DFT results

r2SCAN run on a-InGaZnO (In:Ga:Zn = 2:1:3), O atom (bonded to 1 In, 1 Ga and 2 Zn; 3.03 Å from the defect) at an O vacancy with one H 2.2 Å away (charge -1; as H on metal; the missing O was bonded to 1 Ga and 2 Zn; the metals nearest to the vacant site are In at 1.6 Å, In at 1.8 Å, Ga at 2.5 Å, Zn at 2.6 Å and Zn at 3.2 Å) (remark: not checked against measurements; a learned potential made the glass; the structure isn't a minimum in HSE06; metals trap two of the electrons, and in HSE06 such forms are almost never as stable as charge +1; includes a lasting rearrangement of the glass; without the cell's charged background, about 0.2 eV higher per unit of positive charge; with the core hole its sign may differ) finished: initial-state O 1s binding-energy shift (relative to its element's mean in the defect-free film) = 0.11 eV, initial-state O 1s binding-energy shift (relative to the same atom without the defect) = -0.28 eV
r2SCAN with half a core hole run on a-InGaZnO (In:Ga:Zn = 3:2:1), O atom (neighbours Ga at 1.85 Å (which has 4 O), Ga at 1.93 Å (5 O), In at 2.17 Å (6 O)), undefected host, quenched structure no. 7, broadening width 1 eV, energies corrected to reproduce the experimental peak in ZnO (remark: not checked against measurements; a learned potential made the glass) finished: peak cross-section of the O K-edge absorption (1st of 3 peaks) = 1.14 Mb, peak cross-section of the O K-edge absorption (2nd of 3 peaks) = 1.11 Mb, peak cross-section of the O K-edge absorption (3rd of 3 peaks) = 0.79 Mb
r2SCAN + transition-state theory with a kT/h prefactor run on Ga DB (Sb_2O back-bonded) near Al2O3/GaSb(001) with Ga termination, 0.2 Å into the GaSb from interface 1, the upper cation-terminated (001) face of GaSb against Al2O3, total charge +1, reaction: Ga-H + H on an anion → bare Ga + H2 (remark: one path at one site in one model; the reactants have a lower arrangement; not checked against measurements) finished: log10 of the zero-point-corrected forward rate per second (at 125 °C) = 10.9, log10 of the zero-point-corrected forward rate per second (at 400 °C) = 11.9
HSE06-D3(BJ)//r2SCAN+rVV10 run on anatase TiO2(101) after fluorination to 10.3 F nm⁻², ligand transfer F* + AlCl(CH3)2 → CH3* + AlFCl(CH3), which hands CH3 to a top Ti atom (originally bonded to 4 O and 2 F), 1.16 nm² surface cell (remark: r2SCAN+rVV10 missed its lab check on barriers; a higher saddle may lie on the way; a more strongly bound state lies off this path; the path was followed in a higher electronic state) finished: overall barrier (largest rise from any state to a later one, desorption included) = 0.72 eV
transition-state theory on r2SCAN+rVV10 with PBEsol's prefactor run on Sn/Pd(111) (single adatom, B step, triangular microfacet) (remark: this method missed its lab check on barriers; the slab's magnetism may be an artefact; the prefactor is assumed, and may be tenfold off) finished: rate per path of descending the step by exchange (25 °C) = 4.6e+08 s⁻¹, rate per path of descending the step by exchange (100 °C) = 2.4e+09 s⁻¹, rate per path of descending the step by exchange (250 °C) = 1.6e+10 s⁻¹, rate per path of descending the step by exchange (400 °C) = 4.6e+10 s⁻¹
r2SCAN molecular dynamics run on clean (0001) surface of cobalt, recoil ejection of Co from the surface, 6.708 eV of kinetic energy imparted along the outward normal to the outermost Co, bound to the surface by 9 Co–Co bonds, 0.63 nm² supercell at 0 K, one MD run finished: force pulling the Co back (at 12.77 fs) = 1.19 eV/Å, force pulling the Co back (at 23 fs) = 1.77 eV/Å, force pulling the Co back (at 36.3 fs) = 2.11 eV/Å, force pulling the Co back (at 48.68 fs) = 2.05 eV/Å, force pulling the Co back (at 65.88 fs) = 1.83 eV/Å, force pulling the Co back (at 86.93 fs) = 1.42 eV/Å
HSE06 on r2SCAN geometries run on amorphous Ga-Zn oxide (Ga:Zn = 2:1), Ga atom (bonded to 4 O; 3.56 Å from the defect) at an O vacancy (charge +2; the missing O was bonded to 2 Ga and 1 Zn; nearest metals Zn at 2.2 Å, Ga at 2.7 Å, Ga at 3.3 Å, Ga at 3.5 Å and Zn at 3.5 Å) (remark: such values missed their lab check; a learned potential made the glass) finished: quadrupole coupling C_Q of ⁷¹Ga = -12.4 MHz
r2SCAN-D4//ωB97X-D3(BJ) run on homogeneous gas reaction in which MoCl4 oxidatively adds H2S to afford MoH(SH)Cl4 (remark: the same calculation in ωB97M-V missed its lab check on transition metals' reaction enthalpies; a species has a lower, rearranged form; the bond is only partly broken in the product) finished: reaction enthalpy at 298 K = 78.3 kJ/mol
r2SCAN-D4/SMD//B3LYP-D4 run on Ge-Ge bond cleavage by HF in the germanium cluster model Ge(GeH3)(OH)2-GeH3 in water, 2 more waters included explicitly, 1 mol dm⁻³ etchant, proceeds directly with no adduct (remark: this method missed its lab check; in ωB97M-V/SMD it lies below a neighboring minimum, so is no barrier from that side) finished: Gibbs energy of the second transition state relative to the separated reactants (H transfer, 25 °C) = 108.9 kJ/mol
r2SCAN run on amorphous InGaZnO4 (a-InGaZnO4), O atom (bonded to 2 In and 1 Zn; to 2 In and 2 Ga without the defect; 3.24 Å from the defect) at an O vacancy holding one H (charge -1; as H on metal; the missing O was bonded to 1 In and 2 Ga; nearest metals Ga at 1.7 Å, Ga at 1.8 Å, In at 2.4 Å, Zn at 2.8 Å and Zn at 3.2 Å) (remark: not checked against measurements; a learned potential made the glass; metals trap two of the electrons, and in HSE06 such forms are almost never as stable as charge +1; without the cell's charged background, about 0.2 eV higher per unit of positive charge; with the core hole its sign may differ) finished: initial-state O 1s binding-energy shift (relative to its element's mean in the defect-free film) = -0.40 eV, initial-state O 1s binding-energy shift (relative to the same atom without the defect) = -0.38 eV
LAK + Landauer transport run on F-containing Σ = 17 (530)[001] symmetrical tilt boundary in BCC W, occupying W lattice sites, 3.42 solutes per nm² (remark: the same calculation in r2SCAN missed its lab check on pure metals' clean boundaries; the solute changed the boundary's structure; may not be converged) finished: specific resistance added to the clean boundary's = -0.020 fΩ m², specific resistance = 1.75 fΩ m², mean electron reflection probability = 56.2 %, Landauer conductance per area = 0.3213 ×10¹⁵ S/m²
transition-state theory on r2SCAN+rVV10 run on α-cristobalite SiO2(101) surface with a single-silanol density of 4.9 nm⁻², reaction O-Co(EtCp)* + H2O → O-Co(OH)* + EtCpH (co-reactant's ligand exchange; following O-H* + Co(EtCp)2 → O-Co(EtCp)* + EtCpH; the grafted Co is bonded to one O and one OH of the surface), 1.63 nm² surface cell (remark: this method missed its lab check on barriers; a spin crossing wasn't calculated; the products lie above the transition state) finished: log10 of the rate of crossing the barrier in s⁻¹ (from the gas at 1 Torr, per free site, 100 °C) = 0.3, log10 of the rate of crossing the barrier in s⁻¹ (from the gas at 1 Torr, per free site, 200 °C) = 0.6, log10 of the rate of crossing the barrier in s⁻¹ (from the gas at 1 Torr, per free site, 300 °C) = 0.9, log10 of the rate of crossing the barrier in s⁻¹ (from the gas at 1 Torr, per free site, 400 °C) = 1.1
r2SCAN+rVV10 run on SiMe3Cl adsorbed on fluorinated hexagonal La2O3(0001), with 15.0 F per nm², molecular adsorbate, areal density 0.83 nm⁻² (remark: not checked against measurements; one of several forms of this termination; the surface is metastable, as it has a lower form) finished: adsorption energy (negative if bound) = -0.69 eV
LAK on r2SCAN geometries run on amorphous Ga2O3 (a-Ga2O3), O atom (bonded to 2 Ga; to 3 Ga without the defect; 3.11 Å from the defect) at an O vacancy (charge +2; the missing O was bonded to 2 Ga; nearest metals Ga at 2.5 Å, Ga at 2.9 Å, Ga at 3.2 Å, Ga at 3.4 Å and Ga at 3.6 Å) (remark: such values missed their lab check; a learned potential made the glass; includes a lasting rearrangement of the glass) finished: quadrupole coupling C_Q of ¹⁷O = -4.74 MHz
ωB97M-V//r2SCAN+rVV10 run on MgF2(s) (P42/mnm), etch reaction MgF2(s) + 2 NMe3(g) → MgF2(NMe3)2(g) (remark: only r2SCAN+rVV10 has a lab check's verdict) finished: overall reaction energy per atom removed = 1.69 eV
r2SCAN ΔSCF on r2SCAN+rVV10 geometries run on clean surface of Al2O3 in the amorphous phase, C atom (bonded to 3 H and C; one of 2 alike) of intact adsorbed ZnEt2, surface concentration Γ = 0.90 nm⁻² (remark: its lab check passed, but had no case like this; one small patch, and a learned potential made the glass; at best metastable, as a reacted form is lower; a bond of the surface opens) finished: core-level C 1s binding energy (from the vacuum level of the adsorbate-free surface, calibrated to one measured line) = 289.71 eV
r2SCAN run on Ta2AlC (P6_3/mmc), Ir diffusion by exchange with a vacancy, substituting for Al, as a complex with a vacant Al site finished: magnetic moment of Ir (at the transition state) = 0 μB, relaxation volume (at the transition state) = 0.7 Å³, shortest Ir-Al distance (at the transition state) = 2.47 Å, shortest Ir-Ta distance (at the transition state) = 2.58 Å
ωB97M-V//ωB97X-D3(BJ) run on gas-phase ligand-exchange reaction ReF6 + BH3 → ReHF5 + BH2F finished: Eckart tunneling factor at the highest transition state (100 °C) = 1, Eckart tunneling factor at the highest transition state (200 °C) = 1, Eckart tunneling factor at the highest transition state (300 °C) = 1, Eckart tunneling factor at the highest transition state (400 °C) = 1
PBEsol on r2SCAN geometries run on AuAl2 (Fm-3m), Hf diffusion by exchange with a vacancy, substituting for Al, as a complex with a vacant Al site (remark: not checked against measurements; activation energies built on it missed their lab check) finished: migration barrier (in all three dimensions) = 0.92 eV, top of the highest hop in which the guest moves (above the lowest guest-vacancy pair) = 0.69 eV
B2GP-PLYP-D3(BJ)//ωB97X-D3(BJ) run on the gas-phase dissociative ionization e⁻ + SnH3(hmds) → SnH3 + hmds⁺ (rearranged) + 2 e⁻, hmds: bis(trimethylsilyl)amido (remark: not checked against measurements) finished: thermochemical threshold energy at 0 K = 9.11 eV
r2SCAN-D4//ωB97X-D3(BJ) run on homogeneous gas reaction in which RhH(CO)3 oxidatively adds H2S to afford RhH2(SH)(CO)3 (remark: the same calculation in ωB97M-V missed its lab check on activation energies) finished: activation enthalpy at 298 K (from separated reactants, singlet path) = 15.5 kJ/mol
r2SCAN+rVV10 on rescaled rev-vdW-DF2 geometries run on Ir substituted for one Ti atom 4.2 Å below the TiN(100) surface (remark: the same calculation in rev-vdW-DF2 missed its lab check on pure metals) finished: substitution energy (Ir taken from solid Ir, Ti returned to solid Ti) = 7.07 eV
harmonic transition-state theory on rev-vdW-DF2 run on SiBr3N(CH3)2* ⟶ SiBr2N(CH3)2* + Br* on the Si-terminated ZrSi2(021) surface (c < a < b) (remark: this method missed its lab check on barriers) finished: log10 of the forward rate constant in s⁻¹ (200 °C) = 10.3, log10 of the forward rate constant in s⁻¹ (300 °C) = 10.7, log10 of the forward rate constant in s⁻¹ (400 °C) = 10.9, log10 of the backward rate constant in s⁻¹ (300 °C, per site at unit coverages) = -3.8, log10 of the reaction probability per collision from the gas (300 °C) = -1.2
optB88-vdW//rev-vdW-DF2 run on reaction AlCpI* → Al(Cp)* + I* on Al/Cu-terminated θ-CuAl2(101) (remark: the same calculation in rev-vdW-DF2 missed its lab check) finished: activation barrier from the adsorbed reactant = 0.18 eV